Ge3 Y1(041) in Cmcm was studied in r²SCAN, where its E<sub>vac</sub> − E<sub>F</sub> equals 4.3 eV.
Within r2SCAN+rVV10, Ag2 Bi1 Cu1 Te4 in I-42m is found to have an E<sub>f</sub> of 0.0 eV atom⁻¹.